First-principles data

GFN1-xTB (tight binding) gives TaW3S8 (Pmm2) (-3% biaxial strain in the (010) plane, other dimensions held) an electronic density of states near the Fermi level (within about 0.4 eV) of 0.367 states/eV per atom, a strain-induced change in total energy of 23.62 meV per atom and an avg. in-plane stress (+ = tension) of -8.024 GPa.